DFT results

PET-OMat-S (machine-learned potential) gives CuMnRh2F12 (P-1) (remark: not the ground state) a lowest zone-center optical phonon frequency (negative if imaginary) of 80.95 cm⁻¹.

PBE predicts that CaF2-type nickel disilicide has a lowest zone-center optical phonon frequency (negative if imaginary) of 296.8 cm⁻¹.

PET-MAD-S 1.6 (machine-learned potential) predicts that ordered HgSe0.75Te0.25 (Pmm2, #25) has a lowest zone-center optical phonon frequency (negative if imaginary) of 20.29 cm⁻¹.

rVV10 gives MoPtTe4 (P-6m2, #187) a lowest zone-center optical phonon frequency (negative if imaginary) of 21.98 cm⁻¹.

SevenNet-l3i5 (machine-learned potential) predicts that Sc2MgO4 (R3m, #160) has a lowest zone-center optical phonon frequency (negative if imaginary) of 98.81 cm⁻¹.

PBEsol gives cadmium hafnate (R3c, #161) (on the lattice of ZnHfO3) a lowest zone-center optical phonon frequency (negative if imaginary) of 95.92 cm⁻¹, an average high-frequency dielectric constant of 4.859, an isotropically averaged refractive index n(λ → ∞) of 2.204 and an optical birefringence (extraordinary minus ordinary) of -0.014.

CHGNet 0.3.0 (machine-learned potential) predicts that ordered Ba0.5Sr0.5VO3 (P-6m2, #187) has a lowest zone-center optical phonon frequency (negative if imaginary) of -113.1 cm⁻¹.

MACE-MPA-0 (machine-learned potential) predicts that ordered Ba0.5Sr0.5ZrO3 (Pm, #6) has a lowest zone-center optical phonon frequency (negative if imaginary) of -90.82 cm⁻¹.